[vdW-DF-C09] Bi₂Sr₄O in No. 11, V(Sr) (q = 0) (site 2 of 3), 28-atom simulation cell, with respect to the elemental phases (remark: doubtful: it includes the strain energy of another functional's geometry): formation enthalpy = 4.00 eV
[SevenNet-0 (machine-learned potential)] MgVPd14 in P4/mmm, neutral Pd vacancy (site 5 of 5), 32-atom cell, from the pure elements: formation enthalpy = 1.14 eV
[r2SCAN+D3(BJ)-ATM] V₂MgO₂F₈, Vac(F) (q = 0) (site 2 of 3) in a sheet, 26-atom simulation cell, with respect to the elemental phases: formation enthalpy = 3.80 eV
[PET-OMat-S (machine-learned potential)] Ga₃Zn₃V in No. 166, Zn(V) (q = 0), 28-atom simulation cell, with respect to the elemental phases: formation enthalpy = 2.39 eV
[PET-OMat-S (machine-learned potential)] Cu₃Ni₈ in No. 12, Nᵢ (q = 0), Ni-rich limit, 33-atom supercell: formation enthalpy = 0.32 eV
[PBEsol] LaSrNaBr₆ in No. 143, Laᵢ (q = 0), 27-atom simulation cell, with respect to the elemental phases: formation enthalpy = 1.90 eV
[r2SCAN] Cu₄Ca₂Si₃P in No. 99, Si(P) (q = 0), 40-atom simulation cell, with respect to the elemental phases: formation enthalpy = 0.84 eV
[r2SCAN] Pd₄MgCa₂Sb₃ in No. 115, V(Pd) (q = 0) (site 1 of 3), 30-atom simulation cell, with respect to the elemental phases: formation enthalpy = 1.06 eV
[r2SCAN] Zn₂Hg₂SeTe₃ in No. 6, V(Hg) (q = 0) (site 4 of 4), 32-atom simulation cell, with respect to the elemental phases (remark: doubtful): formation enthalpy = 1.20 eV
[LDA] In3GaAl4P8 in Pm, neutral P vacancy (site 2 of 8), 32-atom cell, from the pure elements (remark: doubtful: it includes the strain energy of another functional's geometry): formation enthalpy = 3.72 eV
[PBEsol] Ru₃TiO₈ in No. 10, V(O) (q = 0) (site 1 of 4), 48-atom simulation cell, with respect to the elemental phases: formation enthalpy = 3.57 eV
[HSE06] CuIn4AlO8 in F-43m, neutral Cu-on-In antisite, 28-atom cell, from the pure elements (remark: doubtful: it includes the strain energy of another functional's geometry): formation enthalpy = 1.55 eV
[SevenNet-0 (machine-learned potential)] Al₅P₃As₂ in No. 5, V(P) (q = 0) (site 2 of 2), 30-atom simulation cell, with respect to the elemental phases: formation enthalpy = 3.68 eV
[optB88-vdW] ZrHfS₃Te in No. 10, V(Hf) (q = 0) (12-fold site), 24-atom simulation cell, with respect to the elemental phases (remark: doubtful: it includes the strain energy of another functional's geometry): formation enthalpy = 5.32 eV
[HSE06] AgAu₂Pd₉ in No. 123, Nᵢ (q = 0), 24-atom simulation cell, with respect to the elemental phases (remark: doubtful: it includes the strain energy of another functional's geometry): formation enthalpy = 2.61 eV
[MACE-MPA-0 (machine-learned potential)] ZnCu₅Pt₂ in No. 55, Zn(Cu) (q = 0) (site 3 of 3), 32-atom simulation cell, with respect to the elemental phases: formation enthalpy = -0.52 eV